Calculated properties

HfS2 (P-3m1) with 4.17% of the Hf sites occupied by V (6.2×10²⁰ cm⁻³), bulk layered crystal, periodic array of neutral dopants, at the undoped r2SCAN+rVV10 lattice, no spin-orbit coupling; LAK on r2SCAN+rVV10 geometries (remark: not checked against measurements); band centre of the lowest spin-minority V d band within the conduction band, measured from the valence band maximum: 1.77 eV; minimum energy of the lowest spin-minority V d level in the CB, measured from the valence band maximum: 1.37 eV; top of the lowest minority-spin V d level in the conduction band above the valence band edge: 2.17 eV; filling fraction of the lowest-lying minority-spin V d state in the conduction band: 0.0 %; share on V of the lowest minority-spin V d level in the conduction band: 52 %